Task: estimate the transition-state theory on HSE06-D3(BJ)//r2SCAN+rVV10 result for the reaction acetone → C3H5O* + H* (as an enolate) on amorphous Al2O3 with 7.2 OH per nm² (1.11 nm² cell, gas at 10 Pa) (remark: r2SCAN+rVV10 missed its lab check on sticking probabilities; a lower path may exist; includes a surface proton's move; one patch of a glass that a learned potential made; other bonds change too; the product can fall back, so it assumes a further step that takes 1 s; the slab has a lower form; with estimated vibrations).
Answer: log10 of the net rate per site in s⁻¹ at 150 °C, ignoring competing reactions -9.0, log10 of the net rate per site in s⁻¹ at 250 °C, ignoring competing reactions -10.3, log10 of the net rate per site in s⁻¹ at 350 °C, ignoring competing reactions -11.1 and log10 of the net rate per site in s⁻¹ at 450 °C, ignoring competing reactions -11.7

Task: estimate the B2GP-PLYP-D3(BJ)//ωB97X-D3(BJ) result for the gas-phase dissociative electron attachment e⁻ + ZnCl(StBu) → ZnCl⁻ + StBu (remark: not checked against measurements).
Answer: thermochemical reaction threshold ΔE(0 K) 1.28 eV

Q: What does r2SCAN+rVV10 give for an m-ZrO₂ (100) slab in vacuum (P21/c, 6 cation layers) (after adsorption of 2 HF per 28 Å² on each of the two surfaces) (remark: not checked against measurements)?
A: The mean nearest-neighbor cation–anion distance in cation layer 1 from the surface (two-face average) is 2.121 Å, the mean nearest-neighbor cation–anion distance in cation layer 2 from the surface (two-face average) is 2.146 Å and the mean nearest-neighbor cation–anion distance in cation layer 3 from the surface (two-face average) is 2.144 Å.

Q: What does RPBE on rescaled r2SCAN geometries give for a free-standing [0001] NW (diameter 0.46 nm) of osmium (No. 194) (5 atoms per unit cell) (remark: the relaxation wasn't fully converged; functionals differ widely on its moments)?
A: The density of states at the Fermi level is 0.893 states/(eV atom).

Q: What does optB88-vdW//rev-vdW-DF2 give for CF₃C(O)CHC(CF)O* on Ru(0001) (remark: the same calculation in rev-vdW-DF2 missed its lab check)?
A: The formation energy ΔEf with respect to gaseous H₂O, CH₄, HF and H₂ is 7.28 eV.

Task: estimate the HSE06 on r2SCAN geometries result for an O atom (bonded to 2 Ga and 2 Zn; to 1 In, 2 Ga and 1 Zn without the defect; 3.28 Å from the defect) at interstitial H (charge -1; as H on metal; nearest metals In at 1.8 Å, Ga at 2.7 Å, Zn at 2.8 Å, Ga at 3.1 Å and In at 3.3 Å) in amorphous InGaZnO4 of low density (4.75 g/cm³) (remark: such values missed their lab check; a learned potential made the glass; usually not the lowest form at this charge; the sign means little, as η is near 1).
Answer: ¹⁷O quadrupolar coupling constant C_Q 3.25 MHz

Q: What does DFT (r2SCAN) give for Cl in an interstitial position in Al₃Ni intermetallic (No. 62) (remark: a host atom left its site as it relaxed)?
A: The defect relaxation volume (192-site supercell) is 21.6 Å^3 and the shortest defect–Al distance is 2.25 Å.

Task: estimate the ωB97M-V/SMD//B3LYP-D4 with no outer waters result for CeF₃(OH)⁻ (aq) (tetrahedral, doublet).
Answer: IAO charge on Ce 1.51 e, average IAO charge per F ligand -0.64 e, partial charge on the hydroxide ligand from intrinsic atomic orbital analysis -0.59 e, q_IAO(most positive H) 0.364 e and unpaired spin population on the Ce atom 1.01

Q: What does LAK + Boltzmann transport with a constant mean free path give for oP10-chromium tetraboride (r²SCAN geometry, c < a < b setting) (remark: the same calculation in r2SCAN missed its lab check; so anisotropic that a polycrystal's value can lie far from the mean)?
A: The ordinary Hall effect (OHE) coefficient in a weak a-axis magnetic field at 295 K (negative for electrons) is -4.20 ×10⁻¹⁰ m³/C, the weak-field ordinary Hall coefficient at 295 K with the magnetic field along the b axis is -28.2 ×10⁻¹⁰ m³/C, the initial slope dρ_H/dB of the ordinary Hall resistivity at 295 K for B ∥ c (negative if electron-like) is 8.63 ×10⁻¹⁰ m³/C and the direction-averaged ordinary low-field Hall coefficient RH at 295 K (negative for electrons) is -7.94 ×10⁻¹⁰ m³/C.

Q: What does PBEsol ΔSCF on r2SCAN geometries give for an Al-for-Hf substitution in baddeleyite-type hafnia (charge -1, atom: Hf with 7 O at 2.05 to 2.25 Å, 3.7 Å from the defect) (remark: such values missed their lab check, which had only other elements; the frozen core may make Hf's shifts 10 to 20% too large)?
A: The ΔEB(Hf 4f) relative to the perfect crystal is -0.38 eV.

Task: estimate the RPBE on rescaled r2SCAN geometries result for a freestanding (110) thin film (t = 1.84 nm) of copper dialuminide (No. 140) (17 atomic layers, Al termination on both faces, as-cut d12 = 1.35 Å to the subsurface Al layer, ordered H overlayer on the top face, coverage 4.9 atoms nm⁻², T = 300 K, I ∥ [11̄1̄]) (remark: not checked against measurements).
Answer: ballistic Landauer conductance per width 16.5 G₀/nm, area-specific ballistic conductance G_bal/A 0.683 ×10¹⁵ S/m², (G_bal/A)/(G_bal/A)_bulk 0.703, electrical conductivity normalized to the bulk value for the same constant relaxation time 0.485 and ballistic conductance relative to the clean film along the same crystal direction 0.848

Q: What does PBEsol on r2SCAN geometries give for an extra Cu atom in borophosphosilicate glass with three B and two P to 14 Si (mean over cells' lowest sites) (remark: not checked against measurements; the glass is a bond-switching model)?
A: The (+1/-1) defect level above the top of the valence band is 3.47 eV.

Task: estimate the rev-vdW-DF2 result for an adlayer of EtCp on Ni/Si-terminated NiSi(111) (lateral cell area: 1.16 nm²) (remark: a forced packing, past saturation).
Answer: work function at an adsorbate density of 5.2 nm⁻² 3.91 eV and Δq_Bader per adsorbate (mean, negative for electron gain) at 5.2 nm⁻² -0.60 e

Task: estimate the RPBE result for a substitutional Be impurity in fcc platinum (remark: the same calculation in PBEsol missed its lab check).
Answer: defect relaxation volume -5.5 Å^3, rate of change of formation energy with (111) in-plane biaxial tensile strain 59 meV/% and ∂E_form/∂ε for [100] uniaxial loading with free lateral relaxation, tensile strain positive 13 meV/%

Q: What does r2SCAN+rVV10 give for Cr(CO)₆ on H-terminated Si(111), all top-layer Si dangling bonds capped by H (adsorbed as the whole molecule, 0.87 per square nanometre)?
A: The deformation energy of the surface is 0.00 eV, the E_def(adsorbate) is 0.00 eV, the adsorbate-surface interaction energy E_int at the adsorbed geometry is -0.27 eV and the Ec^nl contribution to E_ads is -0.25 eV.

Q: What does scalar-relativistic PBE0 give for an isolated pair of neutral Ne and Ge atoms (lowest electronic state found, head-on collision, by centre-of-mass energy) (remark: not checked against measurements)?
A: The closest-approach distance at 1 eV is 1.911 Å, the closest-approach distance at 3 eV is 1.629 Å, the closest-approach distance at 10 eV is 1.337 Å, the closest-approach distance at 30 eV is 1.100 Å, the closest-approach distance at 100 eV is 0.862 Å and the closest-approach distance at 300 eV is 0.644 Å.

Task: estimate the r2SCAN+rVV10 result for a 4-atom Cu cluster on bare bixbyite In2O3(111) (lowest-energy 3D or upright configuration).
Answer: shortest Cu-Cu internuclear distance in the cluster 2.34 Å, d_min to surface O 1.83 Å, overall charge state of the cluster from Bader charge analysis 1.14 e, cluster-projected net spin moment, Hirshfeld scheme 0.0 μ_B and adhesion energy from a single-point free-cluster reference at the supported geometry (positive if bound) 6.02 eV

Q: What does a collision-limit estimate on ωB97M(2)//PBE0-D3(BJ) give for the gas-phase reaction Ag(dmap) → Ag + dmap (dmap: 1-dimethylamino-2-propoxo) (remark: not checked against measurements)?
A: The upper-bound log10 k(p→∞) at 200 °C, with k in s⁻¹ is -8.0, the upper-bound log10 k(p→∞) at 300 °C, with k in s⁻¹ is -3.7 and the upper-bound log10 k(p→∞) at 400 °C, with k in s⁻¹ is -0.6.

Q: What does RPBE//rev-vdW-DF2 give for the reaction RuCl* + H* → Ru* + HCl* on Ru/Si-terminated CsCl-type RuSi(110) (remark: this method puts whole depositions too far uphill)?
A: The ΔEr (each adsorbed species calculated separately) is 1.54 eV.

Q: What does r2SCAN-D4/SMD//B3LYP-D4 with no outer waters give for the aqueous conversion of [Hf(C4H4O6)(H2O)6]²⁺ (square antiprismatic, singlet, ligand bound by 1 alcohol O and 1 carboxyl O, protonated at alcohol O and carboxyl O) to [Hf(C4H5O6)(OH)(H2O)6]²⁺ (dodecahedral, singlet, ligand bound by 1 carboxyl O, protonated at alcohol O ×2 and carboxyl O) (balanced by liquid water; ligand, in any protonation state: L-tartrate) (remark: not checked against measurements)?
A: The standard Gibbs energy change (ΔG°, 25 °C) is 16.7 kJ mol⁻¹.

Q: What does r2SCAN on HSE06 geometries give for an O vacancy defect adjacent to a N-for-O substitution in hafnium orthosilicate (No. 141) (charge +2, spin 1/2, about Cs symmetry, nucleus: Hf with 6 O at 2.00 to 2.21 Å and 1 N at 2.26 Å, 2.26 Å from the atom with the most spin) (remark: the isotropic part lacks core polarization)?
A: The A_iso(¹⁷⁷Hf) is -20.5 MHz and the dipolar ¹⁷⁷Hf hyperfine coupling constant T (A∥ = a_iso + 2T) is -1.02 MHz.

Task: estimate the ωB97M-V//ωB97X-D3(BJ) result for gaseous SiF2(StBu) (name: (tert-butanethiolato)difluorosilicon) (remark: not checked against measurements).
Answer: electron affinity (adiabatic) 2.34 eV

Q: What does r2SCAN+rVV10 give for one adsorbed Mo atom on an Al(110) substrate (remark: this method missed its lab check on metal adatoms; one such structure, met by chance)?
A: The Ead from the free atom, after surface incorporation or rearrangement is -5.587 eV.

Task: estimate the ωB97M-V//r2SCAN+rVV10 result for the reaction Sc(py)2* + 3 F* → Sc vacancy + ScF3(py)2(g) (py = pyridine) at a top Sc atom (originally bonded to 5 F) on fivefold-coordinated site on ScF₃(100) (A = 1.62 nm² per surface cell) (remark: not checked against measurements; a state may be metastable; the vacancy's form may be peculiar to r2SCAN+rVV10).
Answer: desorption energy of the etching product 5.10 eV